According to HISS+SOC, TiTaNb₂ [F-43m] has a computed electronic band gap of 0.00 eV.
At the MACE-MPA-0 (machine-learned potential) level, Ba₃Zn₃AsP₂H₃ [R3] shows a cell volume per atom of 20.3 A^3/atom.
According to r²SCAN, La2Pd2Sn [Immm] has a ρ(300 K) of 49.0 μΩ-cm.
At the r2SCAN+D3(BJ) level, AlBP₂ [P-4m2] (uniaxial strain ε = -1.5% along [110]) shows an energy difference ΔE with respect to the unstrained lattice of 1.581 meV/atom and a uniaxial normal stress (compression negative) of -2.088 GPa.